Simulation summary

Crystal; Symmetry; System; Method; Deformation potential constant for holes [eV]
ordered ZnSe0.5S0.5; P-4m2; -; strained cells' levels (r2SCAN, without spin-orbit coupling); 2.2
Al2CS; P-3m1; temperature: 900, bands: hse06, carriers: holes, doping: 19; strained cells' levels (r2SCAN, without spin-orbit coupling); 2.3
NaSbI4; P2/c; temperature: 600, bands: hse06, carriers: holes, doping: 19; strained cells' levels (r2SCAN, without spin-orbit coupling); 1.3
sodium indate (NaInO2); R-3m; -; strained cells' levels (r2SCAN, without spin-orbit coupling); 1.9
chalcopyrite CuBS2; -; -; strained cells' levels (r2SCAN, without spin-orbit coupling); 1.0
ordered MgTe0.5Se0.5; R3m; -; strained cells' levels (r2SCAN, without spin-orbit coupling); 3.5
Ag2ZnIn2S5; Cm; -; strained cells' levels (r2SCAN, without spin-orbit coupling); 2.4
ZnSnSbP; Cc; -; strained cells' levels (r2SCAN, without spin-orbit coupling); 2.0